First-principles data

indium gallium oxide (amorphous, 2 In per 1 Ga), O atom (bonded to 3 In; 3.15 Å from the defect) at an O vacancy (charge 0; the missing O was bonded to 2 In and 1 Ga; nearest metals In at 1.7 Å, In at 1.7 Å, Ga at 2.6 Å, Ga at 3.1 Å and Ga at 3.3 Å) / r²SCAN (remark: not checked against measurements; a learned potential made the glass; it may ionize in a larger cell; with the core hole its sign may differ) / initial-state oxygen 1s core-electron binding energy minus its mean value in the film without defects -0.66 eV / initial-state oxygen 1s core-electron binding energy minus that of the same atom without the defect -0.06 eV
amorphous 3:1:2 indium-gallium-zinc oxide, O atom (neighbours Zn at 1.91 Å (which has 4 O), Zn at 1.92 Å (4 O), In at 2.07 Å (5 O)), quenched, defect-free, sample ID 5 / r²SCAN (remark: not checked against measurements; a learned potential made the glass) / initial-state oxygen 1s core-electron binding energy minus its mean value in the film without defects -0.33 eV
amorphous 1:2:1 indium-gallium-zinc oxide, O atom (bonded to 1 In and 2 Ga; 2.85 Å from the defect) at interstitial H (charge -1; as a hydroxyl; nearest metals Ga at 2.3 Å, In at 2.5 Å, Ga at 2.6 Å, In at 2.8 Å and Ga at 2.9 Å) / r²SCAN (remark: not checked against measurements; a learned potential made the glass; it may ionize in a larger cell; metals trap two of the electrons, and in HSE06 such forms are almost never as stable as charge +1; includes a lasting rearrangement of the glass; without the cell's charged background, about 0.2 eV higher per unit of positive charge; with the core hole its sign may differ) / initial-state oxygen 1s core-electron binding energy minus its mean value in the film without defects 0.32 eV / initial-state oxygen 1s core-electron binding energy minus that of the same atom without the defect -0.07 eV
amorphous 1:3:2 indium-gallium-zinc oxide, O atom (bonded to 2 Ga and 2 Zn; 2.99 Å from the defect) at an O vacancy holding one H (charge -1; as H on metal; the missing O was bonded to 1 In, 1 Ga and 1 Zn; nearest metals Zn at 1.5 Å, Ga at 1.6 Å, In at 2.4 Å, Ga at 3.1 Å and Zn at 3.3 Å) / r²SCAN (remark: not checked against measurements; a learned potential made the glass; the structure isn't a minimum in HSE06; metals trap two of the electrons, and in HSE06 such forms are almost never as stable as charge +1; without the cell's charged background, about 0.2 eV higher per unit of positive charge; with the core hole its sign may differ) / initial-state oxygen 1s core-electron binding energy minus its mean value in the film without defects 0.42 eV / initial-state oxygen 1s core-electron binding energy minus that of the same atom without the defect -0.18 eV
low-density amorphous InGaZnO4 (5.24 g/cm³), O atom (bonded to 1 In and 2 Zn; 3.18 Å from the defect) at an O vacancy holding two H (charge 0; as two H on metals; the missing O was bonded to 2 In and 2 Zn; nearest metals Zn at 2.1 Å, In at 2.2 Å, Zn at 2.6 Å, In at 3.2 Å and Ga at 3.4 Å) / r²SCAN (remark: not checked against measurements; a learned potential made the glass; includes a lasting rearrangement of the glass; with the core hole its sign may differ) / initial-state oxygen 1s core-electron binding energy minus its mean value in the film without defects -0.64 eV / initial-state oxygen 1s core-electron binding energy minus that of the same atom without the defect 0.11 eV
indium zinc oxide (amorphous, 1 In per 5 Zn), O atom (bonded to 1 In and 4 Zn; 2.63 Å from the defect) at interstitial H (charge -1; as H on metal; nearest metals Zn at 1.6 Å, Zn at 1.7 Å, Zn at 2.7 Å, Zn at 2.8 Å and In at 2.8 Å) / r²SCAN (remark: not checked against measurements; a learned potential made the glass; usually not the lowest form at this charge; without the cell's charged background, about 0.2 eV higher per unit of positive charge; with the core hole its sign may differ) / initial-state oxygen 1s core-electron binding energy minus its mean value in the film without defects 0.18 eV / initial-state oxygen 1s core-electron binding energy minus that of the same atom without the defect -0.28 eV
amorphous Ga-Zn oxide (Ga:Zn = 1:5), O atom (bonded to 4 Zn; 3.48 Å from the defect) at an O vacancy (charge +2; the missing O was bonded to 4 Zn; nearest metals Zn at 2.3 Å, Zn at 2.7 Å, Zn at 2.8 Å, Zn at 3.4 Å and Zn at 3.7 Å) / r²SCAN (remark: not checked against measurements; a learned potential made the glass; without the cell's charged background, about 0.2 eV higher per unit of positive charge; with the core hole its sign may differ) / initial-state oxygen 1s core-electron binding energy minus its mean value in the film without defects 0.03 eV / initial-state oxygen 1s core-electron binding energy minus that of the same atom without the defect 0.03 eV
amorphous Ga2O3, O atom (bonded to 3 Ga; 3.18 Å from the defect) at an O vacancy (charge 0; the missing O was bonded to 3 Ga; nearest metals Ga at 1.7 Å, Ga at 1.9 Å, Ga at 3.1 Å, Ga at 3.2 Å and Ga at 3.7 Å) / r²SCAN (remark: not checked against measurements; a learned potential made the glass; includes a lasting rearrangement of the glass; with the core hole its sign may differ) / initial-state oxygen 1s core-electron binding energy minus its mean value in the film without defects 0.35 eV / initial-state oxygen 1s core-electron binding energy minus that of the same atom without the defect 0.16 eV
amorphous 1:4:1 indium-gallium-zinc oxide, O atom (bonded to 1 In, 1 Ga and 2 Zn; 3.33 Å from the defect) at an O vacancy holding two H (charge 0; as two H on metals; the missing O was bonded to 3 Ga; nearest metals Ga at 1.8 Å, Ga at 2.0 Å, Ga at 2.4 Å, Ga at 2.8 Å and Zn at 3.2 Å) / r²SCAN (remark: not checked against measurements; a learned potential made the glass; with the core hole its sign may differ) / initial-state oxygen 1s core-electron binding energy minus its mean value in the film without defects 0.65 eV / initial-state oxygen 1s core-electron binding energy minus that of the same atom without the defect 0.03 eV
amorphous In-Zn oxide (In:Zn = 1:1), O atom (bonded to 3 In and 1 Zn; 2.96 Å from the defect) at interstitial H (charge -1; as H on metal; nearest metals Zn at 1.6 Å, In at 2.1 Å, In at 2.3 Å, Zn at 2.6 Å and Zn at 3.1 Å) / r²SCAN (remark: not checked against measurements; a learned potential made the glass; usually not the lowest form at this charge; includes a lasting rearrangement of the glass; without the cell's charged background, about 0.2 eV higher per unit of positive charge; with the core hole its sign may differ) / initial-state oxygen 1s core-electron binding energy minus its mean value in the film without defects 0.45 eV / initial-state oxygen 1s core-electron binding energy minus that of the same atom without the defect 0.04 eV
amorphous In-Ga-Zn oxide (In:Ga:Zn = 3:1:1), O atom (bonded to 2 In, 1 Ga and 1 Zn; 3.24 Å from the defect) at an O vacancy holding two H (charge +2; as one H on metal and a hydroxyl; the missing O was bonded to 3 In; nearest metals In at 1.8 Å, In at 2.5 Å, In at 2.7 Å, Zn at 3.3 Å and In at 3.5 Å) / r²SCAN (remark: not checked against measurements; a learned potential made the glass; without the cell's charged background, about 0.2 eV higher per unit of positive charge; with the core hole its sign may differ) / initial-state oxygen 1s core-electron binding energy minus its mean value in the film without defects 0.34 eV / initial-state oxygen 1s core-electron binding energy minus that of the same atom without the defect 0.17 eV
amorphous 2:1:1 indium-gallium-zinc oxide, O atom (bonded to 2 In and 1 Ga; 1.78 Å from the defect) at interstitial H (charge +1; as a hydroxyl; nearest metals In at 2.4 Å, In at 2.5 Å, Ga at 2.6 Å, In at 2.8 Å and In at 3.0 Å) / r²SCAN (remark: not checked against measurements; a learned potential made the glass; without the cell's charged background, about 0.2 eV higher per unit of positive charge; with the core hole its sign may differ) / initial-state oxygen 1s core-electron binding energy minus its mean value in the film without defects 0.34 eV / initial-state oxygen 1s core-electron binding energy minus that of the same atom without the defect 0.34 eV
amorphous Ga-Zn oxide (Ga:Zn = 1:1), O atom (bonded to 3 Ga; 2.90 Å from the defect) at interstitial H (charge -1; as H on metal; nearest metals Zn at 1.6 Å, Ga at 2.2 Å, Ga at 2.4 Å, Ga at 2.9 Å and Ga at 3.0 Å) / r²SCAN (remark: not checked against measurements; a learned potential made the glass; usually not the lowest form at this charge; without the cell's charged background, about 0.2 eV higher per unit of positive charge; with the core hole its sign may differ) / initial-state oxygen 1s core-electron binding energy minus its mean value in the film without defects 0.22 eV / initial-state oxygen 1s core-electron binding energy minus that of the same atom without the defect -0.11 eV
indium gallium oxide (amorphous, 3 In per 1 Ga), O atom (bonded to 4 In; 2.52 Å from the defect) at an O vacancy holding one H (charge -1; as H on metal; the missing O was bonded to 4 In; nearest metals Ga at 1.6 Å, In at 2.2 Å, In at 2.3 Å, In at 2.6 Å and In at 3.7 Å) / r²SCAN (remark: not checked against measurements; a learned potential made the glass; it may ionize in a larger cell; metals trap two of the electrons, and in HSE06 such forms are almost never as stable as charge +1; without the cell's charged background, about 0.2 eV higher per unit of positive charge; with the core hole its sign may differ) / initial-state oxygen 1s core-electron binding energy minus its mean value in the film without defects 0.28 eV / initial-state oxygen 1s core-electron binding energy minus that of the same atom without the defect 0.09 eV
amorphous In-Ga-Zn oxide (In:Ga:Zn = 2:2:1), O atom (of a hydroxyl; neighbours Ga at 1.83 Å (which has 4 O), In at 2.16 Å (6 O); H at 1.004 Å; 1.0 Å from the defect) at interstitial H (charge +1; as a hydroxyl; nearest metals Ga at 2.3 Å, Ga at 2.5 Å, Ga at 2.6 Å, In at 2.7 Å and In at 3.5 Å) / r²SCAN (remark: not checked against measurements; a learned potential made the glass; includes a lasting rearrangement of the glass; without the cell's charged background, about 0.2 eV higher per unit of positive charge; with the core hole its sign may differ) / initial-state oxygen 1s core-electron binding energy minus its mean value in the film without defects 0.70 eV / initial-state oxygen 1s core-electron binding energy minus that of the same atom without the defect 0.63 eV
amorphous In-Ga oxide (In:Ga = 1:5), O atom (bonded to 3 Ga; 3.29 Å from the defect) at interstitial H (charge +1; as a hydroxyl; nearest metals Ga at 2.5 Å, Ga at 2.5 Å, Ga at 2.7 Å, Ga at 2.8 Å and Ga at 3.1 Å) / r²SCAN (remark: not checked against measurements; a learned potential made the glass; without the cell's charged background, about 0.2 eV higher per unit of positive charge; with the core hole its sign may differ) / initial-state oxygen 1s core-electron binding energy minus its mean value in the film without defects 0.58 eV / initial-state oxygen 1s core-electron binding energy minus that of the same atom without the defect 0.85 eV
amorphous In-Ga-Zn oxide (In:Ga:Zn = 5:1:6), O atom (bonded to 4 Zn; 3.01 Å from the defect) at interstitial H (charge -1; as a hydroxyl; nearest metals In at 2.6 Å, Zn at 2.6 Å, In at 2.7 Å, Zn at 2.7 Å and In at 2.8 Å) / r²SCAN (remark: not checked against measurements; a learned potential made the glass; the structure isn't a minimum in HSE06; it may ionize in a larger cell; metals trap two of the electrons, and in HSE06 such forms are almost never as stable as charge +1; without the cell's charged background, about 0.2 eV higher per unit of positive charge; with the core hole its sign may differ) / initial-state oxygen 1s core-electron binding energy minus its mean value in the film without defects 0.45 eV / initial-state oxygen 1s core-electron binding energy minus that of the same atom without the defect 0.23 eV
indium zinc oxide (amorphous, 1 In per 3 Zn), O atom (bonded to 1 In and 3 Zn; 2.56 Å from the defect) at interstitial H (charge +1; as a hydroxyl; nearest metals Zn at 2.2 Å, Zn at 2.3 Å, In at 2.7 Å, In at 2.8 Å and Zn at 2.9 Å) / r²SCAN (remark: not checked against measurements; a learned potential made the glass; without the cell's charged background, about 0.2 eV higher per unit of positive charge; with the core hole its sign may differ) / initial-state oxygen 1s core-electron binding energy minus its mean value in the film without defects 0.04 eV / initial-state oxygen 1s core-electron binding energy minus that of the same atom without the defect 0.06 eV
gallium zinc oxide (amorphous, 2 Ga per 1 Zn), O atom (bonded to 4 Ga; 3.69 Å from the defect) at an O vacancy (charge +2; the missing O was bonded to 3 Ga; nearest metals Ga at 2.0 Å, Ga at 2.2 Å, Ga at 2.4 Å, Zn at 3.1 Å and Ga at 3.1 Å) / r²SCAN (remark: not checked against measurements; a learned potential made the glass; without the cell's charged background, about 0.2 eV higher per unit of positive charge; with the core hole its sign may differ) / initial-state oxygen 1s core-electron binding energy minus its mean value in the film without defects 1.07 eV / initial-state oxygen 1s core-electron binding energy minus that of the same atom without the defect 0.58 eV
amorphous 4:2:3 indium-gallium-zinc oxide, O atom (neighbours Zn at 1.89 Å (which has 4 O), Zn at 1.96 Å (4 O), In at 2.05 Å (4 O), In at 2.62 Å (6 O); 1.84 Å from the defect) at an O vacancy (charge +2; the missing O was bonded to 2 In, 1 Ga and 1 Zn; nearest metals Zn at 2.0 Å, In at 2.2 Å, Ga at 2.3 Å, In at 2.6 Å and Zn at 3.1 Å) / r²SCAN (remark: not checked against measurements; a learned potential made the glass; without the cell's charged background, about 0.2 eV higher per unit of positive charge; with the core hole its sign may differ) / initial-state oxygen 1s core-electron binding energy minus its mean value in the film without defects 0.73 eV / initial-state oxygen 1s core-electron binding energy minus that of the same atom without the defect 0.41 eV
amorphous 1:1:4 indium-gallium-zinc oxide, O atom (bonded to 1 Ga and 3 Zn; 3.00 Å from the defect) at an O vacancy holding one H (charge -1; as H on metal; the missing O was bonded to 2 Ga and 1 Zn; nearest metals Ga at 1.8 Å, Zn at 1.9 Å, Ga at 2.7 Å, Ga at 3.1 Å and Ga at 3.4 Å) / r²SCAN (remark: not checked against measurements; a learned potential made the glass; it may ionize in a larger cell; metals trap two of the electrons, and in HSE06 such forms are almost never as stable as charge +1; without the cell's charged background, about 0.2 eV higher per unit of positive charge; with the core hole its sign may differ) / initial-state oxygen 1s core-electron binding energy minus its mean value in the film without defects -0.04 eV / initial-state oxygen 1s core-electron binding energy minus that of the same atom without the defect -0.34 eV
indium zinc oxide (amorphous, 2 In per 1 Zn), O atom (bonded to 3 In and 1 Zn; 3.63 Å from the defect) at interstitial H (charge -1; as a hydroxyl; nearest metals Zn at 2.2 Å, In at 2.6 Å, Zn at 2.9 Å, In at 3.1 Å and In at 3.1 Å) / r²SCAN (remark: not checked against measurements; a learned potential made the glass; the structure isn't a minimum in HSE06; it may ionize in a larger cell; metals trap two of the electrons, and in HSE06 such forms are almost never as stable as charge +1; includes a lasting rearrangement of the glass; without the cell's charged background, about 0.2 eV higher per unit of positive charge; with the core hole its sign may differ) / initial-state oxygen 1s core-electron binding energy minus its mean value in the film without defects 0.38 eV / initial-state oxygen 1s core-electron binding energy minus that of the same atom without the defect 0.04 eV